Computed values

Within DFT (PBEsol), a neutral Si vacancy (next to 2 Ni, 2 Si and 5 Ti) in Ti3NiSi4 (Pm) (32-atom cell) is found to have a mean outward shift of the defect site's first shell of neighbours of -0.021 Å and a largest shift of a host atom of 0.150 Å.

Within PET-MAD-S 1.6 (machine-learned potential), GaBNP (P3m1) is found to have a volume of 11.8 Å³ per atom.

Within HSE06@PBE, a nanosheet of Mo1 Se3 Te1 W1 (remark: doubtful) is found to have an ionization potential of 4.99 eV.

Within HSE06@PBE, the (11-20) surface of RbLuSe2 (R-3m) (4.2 Å film) is found to have a calculated smallest direct gap of 3.418 eV.

A (110) slab of Ga2 P1 Sb1 (Pmn2<sub>1</sub>) (10.7 Å thick) was studied in RPBE, where its ionization potential equals 4.76 eV.

When HfO2 (phase not stated) is measured, the band gap is 5.8 eV (approximate). Within r2SCAN meta-GGA, rutile hafnium dioxide is found to have a calculated widest gap near the Fermi level of 4.510 eV and a calculated gap between filled and empty levels of 4.510 eV.

Within DFT (PBEsol), Sn substituting for Ti in Hf2ZrTi2N5 (C2/m) (1 in 6) is found to have a substitution energy of 6.07 eV.

Within DFT-LDA, a (10-10) slab of Co2 Rh1 (P-3m1) (11.3 Å thick) is found to have a density of states within about 0.2 eV of the Fermi level of 1.489 states/eV per atom, a spin polarisation near the Fermi level of -36.78 % and a largest spin moment on one atom of 1.864 μB.

Within vdW-DF, substitutional Nb on the Hf site (NbHf) in Hf1 Se2 Te2 Zr1 (P-3m1) (1-in-4 replacement) (remark: doubtful: it includes the strain energy of another functional's geometry) is found to have a substitution energy of 1.52 eV.

Within DFT (PBE), a (0001) slab of δ-Ni<sub>2</sub>Al<sub>3</sub> (4.9 Å thick) is found to have a mean distance to the nearest neighbour of 2.438 Å, a distance between the film's outermost nuclei of 3.268 Å and a shortest distance between two atoms of 2.432 Å.

Within PET-OMat-S (machine-learned potential), Hf5 N7 Zr2 (Immm) is found to have a bulk modulus of 249 GPa.

A sheet of HfSSe was studied in AM05, where its ionization potential equals 5.77 eV.